DFT results

- regular Si-Si bond with added H and F near the interface of SiO2 on Si0.75Ge0.25(001) strained to Si, within Si0.75Ge0.25, 1.6 Å from interface no. 1: DFT-HSE06 (remark: one site in one model; one charge is only metastable; the passivant doesn't stay bonded at the defect; the defect moves or rebonds away from this site; this method missed its lab check) thermodynamic charge-state transition energy (+2/+1) from the valence band top of Si0.75Ge0.25 -0.82 eV